CrW2Se4Te2 (space group P3m1), under uniaxial strain of -1.2% in the [0001] direction; LDA+U (remark: not the ground state; doubtful); energy relative to the unstrained cell: 0.457 meV/atom; uniaxial stress, positive in tension: -0.542 GPa
Al5As2Sb3 (space group I-4m2), -2% (001) biaxial strain; MS0; energy relative to the unstrained cell: 7.166 meV/atom; mean in-plane stress, positive in tension: -2.157 GPa
KLaS2 (space group R-3m), -3% uniaxial strain along [1-100]; revTPSS; energy relative to the unstrained cell: 5.486 meV/atom; uniaxial stress, positive in tension: -1.928 GPa
InAuNiSn (space group P3m1), +1.5% biaxial strain in the (11-20) plane, other dimensions held; optB88-vdW (remark: doubtful); energy relative to the unstrained cell: 5.399 meV/atom